| Formula | Case | Method | Remark | Hf 4f7/2 binding energy shift relative to the substrate peak [eV] |
|---|---|---|---|---|
| hydroxylated monoclinic HfO2(-111), with 2.3 terminal OH and 2.3 bridging OH per nm² | surface Hf atom (bonded to 6 O, and to C of the adsorbate; 1.6 Å below the adsorbate-free surface's top heavy atom) beside the adsorbed product of the step Ni(CO)4 → Ni(CO)3* + CO, coverage 0.76 per nm² | HSE06 ΔSCF on r2SCAN+rVV10 geometries | its lab check passed, but had no case like this; the product may have lower forms; less sure, as electrons probably drifted into a level that the hole pulls down; less sure for a transition metal in a compound | 0.18 |